Calculated properties

- TiPtSi$_2$ in P2$_1$/m, No. 11, (010) surface, 3.7 Å thick film: GGA-PBEsol DOS near E$_F$ (about ±0.2 eV) 0.603 states/eV per atom